Relaxed structures from a DFT study of the aqueous cleavage of the Si-N bond of Si(OH)2-NH in the ring Si(OH)2NH(SiH2NH) (a cluster model of silicon nitride) by HF with H3O⁺; 3 further explicit waters, its parts already together

They can include metastable forms and fragments. Learned potentials proposed many of the starting structures.

The reactants' complex (1 F, 16 H, 2 N, 6 O and 2 Si atoms, charge +1, singlet), relaxed in B3LYP-D4 in a continuum of water:
27
pbc="F F F"
O -1.55 1.796 0.129
Si -0.158 1.399 0.824
O -0.188 0.088 1.757
N 0.744 2.697 1.463
Si 2.05 2.681 0.342
N 1.192 1.252 -0.441
F -1.011 -1.09 -2.619
O -0.001 -2.41 -0.91
O -3.011 0.123 -1.243
O 2.409 -1.308 -0.204
O -1.688 -2.066 1.242
H -2.141 1.125 -0.34
H -0.797 -0.68 1.591
H 0.574 3.289 2.272
H 2.14 3.801 -0.611
H 3.369 2.265 0.85
H 0.901 1.384 -1.419
H -0.542 -1.662 -1.873
H -0.592 -2.35 -0.121
H 1.712 0.345 -0.402
H 0.874 -2.042 -0.632
H -2.35 -0.365 -1.785
H -3.48 -0.557 -0.736
H 3.155 -1.544 -0.779
H 2.706 -1.515 0.697
H -1.702 -2.738 1.943
H -2.618 -1.917 1.005

An intermediate (1 F, 16 H, 2 N, 6 O and 2 Si atoms, charge +1, singlet), relaxed in B3LYP-D4 in a continuum of water:
27
pbc="F F F"
O -0.387 -1.691 1.109
Si 0.15 -0.347 0.329
O 1.396 0.649 0.729
N -0.96 0.699 1.793
Si -2.036 1.398 0.582
N -1.184 0.462 -0.706
F -0.143 -2.733 -2.514
O -2.615 -1.575 -1.953
O 3.271 0.173 -1.211
O 1.236 2.533 2.756
O 0.89 -1.154 -0.989
H -0.093 -2.533 0.725
H 2.194 0.594 0.15
H -1.393 0.06 2.467
H -3.429 0.953 0.707
H -1.821 2.838 0.394
H -0.791 1.01 -1.483
H -1.866 -2.146 -2.221
H -3.123 -2.106 -1.32
H 1.52 1.907 2.057
H -1.776 -0.284 -1.174
H 3.464 0.846 -1.884
H 4.114 -0.276 -1.04
H -0.384 1.369 2.33
H 1.7 2.243 3.555
H 1.755 -0.804 -1.3
H 0.31 -2.083 -1.887
